Computed values

Li2RaSnSe4 in I-42m | r²SCAN | V/N 28.4 Å3/atom